compound & case & functional & result \\
\hline
Be-doped m-ZrO2 (P21/c), 3.12 cat% Be, with 1.56% compensating O vacancies & +2% biaxial strain relative to the polar phase's (001) plane, lowest-energy orientation for this phase, one Zr31BeO63 SQS cell & r2SCAN+rVV10 & mean Born charge of beryllium 2.01 e; mean Born charge of zirconium 5.27 e; mean Born charge of oxygen -2.62 e \\
Hf0.5Zr0.5O2:Be (Pca2₁, 3.12% cation-site substitution, 1.56% of O sites vacant for charge balance) & (111) film, in-plane biaxial strain 0%, a single quasi-random Zr16Hf15BeO63 configuration & r2SCAN+rVV10 & mean Born charge of beryllium 1.97 e; mean Born charge of hafnium 5.22 e; mean Born charge of zirconium 5.29 e; mean Born charge of oxygen -2.62 e \\